Calculated properties

InGaZnO4 in the amorphous phase, Zn atom (bonded to 4 O; 2.95 Å from the defect) at interstitial H (charge -1; as a hydroxyl; nearest metals Ga at 2.5 Å, In at 2.7 Å, In at 2.9 Å, In at 2.9 Å and Zn at 3.0 Å) | r²SCAN (remark: such values missed their lab check; a learned potential made the glass; it may ionize in a larger cell; metals trap two of the electrons, and in HSE06 such forms are almost never as stable as charge +1; includes a lasting rearrangement of the glass; the sign means little, as η is near 1) | quadrupole coupling C_Q of ⁶⁷Zn: -22.7 MHz | field-gradient asymmetry η: 0.93